Computed values

formula & space group & system & measured & theory & remark & result \\
\hline
Ga4In2P5As & Cm, No. 8 & uniaxially strained by -3.6% along [100] & - & revPBE & - & directionally averaged hole effective mass (harmonic mean) 0.249 m_0 \\
4H-SiC & P63mc, No. 186 & +1.6% equibiaxial strain in (11-20), other strain components zero & unstrained SiC (4H, P63mc): hole mass 1 m_e (300 K) & GFN1-xTB (tight binding) & - & directionally averaged hole effective mass (harmonic mean) 0.991 m_0; strain energy 8.869 meV per atom; average in-plane normal stress (+ tensile, − compressive) 7.630 GPa \\
MgZnHgTe3 & Imm2 & -1% biaxial strain in the (001) plane & - & SCAN & - & directionally averaged hole effective mass (harmonic mean) 0.199 m_0 \\
cubic Cs3Sb & Fm-3m & -3% uniaxial strain along [110] & - & PBE+rVV10L & doubtful & directionally averaged hole effective mass (harmonic mean) 0.663 m_0 \\
gallium aluminum phosphide Ga5AlP6 & P3m1, No. 156 & uniaxially strained by +0.5% along [1-100] & - & PBEsol & - & directionally averaged hole effective mass (harmonic mean) 0.258 m_0 \\
calcium lead zirconium oxide CaPbZr2O6 & I-42m, No. 121 & - & - & r2SCAN & - & directionally averaged hole effective mass (harmonic mean) 1.289 m_0 \\
YScN2 & P-4m2 & - & - & r2SCAN & - & directionally averaged hole effective mass (harmonic mean) 1.239 m_0 \\
Mg2PCl & P-6m2, No. 187 & - & - & PBEsol & doubtful & directionally averaged hole effective mass (harmonic mean) 0.624 m_0 \\